crystal; space group; method; result
Fe(AsF3)2(AsF6)2; #14; r²SCAN+U+rVV10; "mean Fe on-site force constant 187 N/m; mean As on-site force constant 634 N/m; mean F on-site force constant 180 N/m"
Cs2Co3S4; Ibam; DFT (r2SCAN); "mean Cs on-site force constant 32 N/m; mean Co on-site force constant 125 N/m; mean S on-site force constant 114 N/m"